Calculated properties

| Crystal | Space group | System | Theory | Remark | Result |
|---|---|---|---|---|---|
| 1T-SnS2 | - | 2D sheet, 4-layer | LDA | doubtful: differences from other cells or methods may come from unequal k-meshes, smearings or other settings | hole mass (harmonic mean over directions) 1.663 m_e |
| Sn2NBr | Pmn21 | - | PBE+D3(BJ) | doubtful: the gap is so narrow that the bands may be inverted | hole mass (harmonic mean over directions) 0.825 m_e |
| B4PN3 | P-43m | - | GGA-PBEsol | - | hole mass (harmonic mean over directions) 0.418 m_e |
| Mg2InAl3O8 | Cm | - | r²SCAN | - | hole mass (harmonic mean over directions) 3.667 m_e |
| Na3LiH4 | Pm-3m | - | PBEsol+D3(BJ) | - | hole mass (harmonic mean over directions) 0.935 m_e; shear modulus (Hill average) 26.83 GPa; Young's modulus (Hill average) 61.76 GPa; highest zone-centre vibration of the computed cell 961.8 cm⁻¹ |
| Na6Mn2C2AsPO14 | Pm | - | GGA-PBEsol | doubtful | hole mass (harmonic mean over directions) 3.131 m_e |
| AlGaN2 | R-3m | - | LDA | doubtful | hole mass (harmonic mean over directions) 0.952 m_e |
| Al5In2GaAs8 | I-4m2 | - | GGA-PBEsol | - | hole mass (harmonic mean over directions) 0.167 m_e; energy of mixing from InGa3As4 and Al3InAs4 in the P-43m structure 1.081 meV/atom |
| GeHf3Sn2N8 | Pm | - | r²SCAN | doubtful | hole mass (harmonic mean over directions) 2.092 m_e |
| Mg3ZnSi4O12 | C2 | - | GGA-PBEsol | doubtful | hole mass (harmonic mean over directions) 4.016 m_e |
| MgZnGe2O6 | R3 | - | LDA | - | hole mass (harmonic mean over directions) 2.078 m_e |
| SnSSe | P3m1 | 2D sheet, 2-layer | LDA | - | hole mass (harmonic mean over directions) 0.411 m_e |
| HfGeZrTiO8 | Pm | - | optB88-vdW | - | hole mass (harmonic mean over directions) 1.877 m_e |
| Cs3Mg3Br7Cl2 | C2/m | - | PBEsol+D3(BJ) | - | hole mass (harmonic mean over directions) 1.051 m_e; energy of mixing from CsMgCl3 and CsMgBr3 in the R-3m structure 6.399 meV/atom |
| InGaSe2 | - | 2D sheet | PBEsol+D3 | doubtful | hole mass (harmonic mean over directions) 2.815 m_e |
| InGaSeTe | P3m1 | - | PBE+D3(BJ) | - | hole mass (harmonic mean over directions) 0.098 m_e; shear modulus (Hill average) 16.72 GPa; Young's modulus (Hill average) 41.76 GPa; elastic constant C11 67.99 GPa; elastic constant C12 21.16 GPa |
| B2TaNbO8 | I-4m2 | - | SCAN | - | hole mass (harmonic mean over directions) 1.838 m_e |
| MgZnSi2O6 | R3 | - | GGA-PBE | doubtful | hole mass (harmonic mean over directions) 2.394 m_e |
| ZnCdIn4Se8 | C2 | - | PW91 | - | hole mass (harmonic mean over directions) 0.650 m_e; energy of mixing from CdIn2Se4 and ZnIn2Se4 in the Aem2 structure 1.388 meV/atom |
| YInScAlO6 | R3 | - | GGA-PBE | doubtful | hole mass (harmonic mean over directions) 3.008 m_e |
| HgMgZn4S4Se2 | Cm | - | r²SCAN | - | hole mass (harmonic mean over directions) 0.486 m_e; energy of mixing from HgZn5S4Se2 and HgMg5S4Se2 in the Cm structure 6.300 meV/atom |
| Sn2S3Se | Cm | - | PBE+D3 | doubtful | hole mass (harmonic mean over directions) 0.594 m_e |
| ZnCd4S4Se | Cm | - | GGA-PBEsol | - | hole mass (harmonic mean over directions) 0.283 m_e; energy of mixing from Cd5S4Se and Zn5S4Se in the Imm2 structure 9.459 meV/atom |
| CdZrO3 | R32 | - | GGA-PBE | - | hole mass (harmonic mean over directions) 1.561 m_e; shear modulus (Hill average) 38.07 GPa; Young's modulus (Hill average) 104.3 GPa; elastic constant C11 208.8 GPa; elastic constant C12 128.7 GPa; elastic constant C13 87.27 GPa |